Q: What does rVV10 give for tungsten on the bismuth site in GeBi2Te4 (space group R-3m) (1-in-8 replacement)?
A: The net spin moment of the cell is 3 μB and the largest spin moment on one atom is 1.882 μB.

Q: What does MS-PBEl give for silicon on the nitrogen site (next to 3 Ga and 3 In) in ScInGaN3 (space group P-3m1) (1-in-24 replacement) (remark: doubtful)?
A: The net spin moment of the cell is 0.371 μB and the largest spin moment on one atom is 0.053 μB.

Task: estimate the rVV10 result for cadmium on the indium site in InGaSe2 (space group Pmma) (1-in-8 replacement) (remark: doubtful: the moment doesn't fit the electron count, so bands are partly filled on this k-mesh).
Answer: net spin moment of the cell 0.554 μB and largest spin moment on one atom 0.037 μB

Task: estimate the rev-vdW-DF2 result for tungsten on the molybdenum site in CaMo2O4 (space group Imma) (1-in-8 replacement).
Answer: net spin moment of the cell 0.002 μB and largest spin moment on one atom 1.780 μB

Task: estimate the LDA result for bromine on the sulfur site (site 1 of 7) in Hf2Zr2S7Se (space group P3m1) (1-in-28 replacement) (remark: doubtful).
Answer: net spin moment of the cell 0.002 μB and largest spin moment on one atom 0.001 μB

Task: estimate the mBEEF result for O substituting for Cl in CdSnSCl2 (space group Cmcm) (1 in 12).
Answer: net spin moment of the cell 0.999 μB and largest spin moment on one atom 0.354 μB

Task: estimate the WC result for W substituting for Hf in tetragonal SrHfO3 (space group I4/mcm) (1 in 6) (remark: doubtful: the moment doesn't fit the electron count, so bands are partly filled on this k-mesh).
Answer: net spin moment of the cell 1.875 μB and largest spin moment on one atom 1.177 μB

Task: estimate the mBEEF result for carbon on the oxygen site in SrRu2O6 (space group P-31m) (x_C = 5.56%).
Answer: net spin moment of the cell 4 μB and largest spin moment on one atom 1.917 μB

Q: What does PBEsol give for iodine on the selenium site (next to 2 Mn) in CsGdMnSe3 (space group Cmcm) (1-in-18 replacement) (remark: not the ground state)?
A: The net spin moment of the cell is 71 μB and the largest spin moment on one atom is 6.997 μB.

Q: What does LDA give for barium on the francium site in FrTlCl3 (space group R-3) (1-in-6 replacement) (remark: doubtful: the moment doesn't fit the electron count, so bands are partly filled on this k-mesh)?
A: The net spin moment of the cell is 0.555 μB and the largest spin moment on one atom is 0.131 μB.

Task: estimate the TM result for arsenic on the sulfur site (site 2 of 3) in Mg2Cd3S3Se2 (space group Imm2) (1-in-9 replacement).
Answer: net spin moment of the cell 1.001 μB and largest spin moment on one atom 0.286 μB

Task: estimate the LDA result for a neutral aluminum antisite on the antimony site (site 1 of 2) in Al2PSb (space group R3m) (72-site supercell) (remark: doubtful).
Answer: net spin moment of the cell 0.500 μB and largest spin moment on one atom 0.139 μB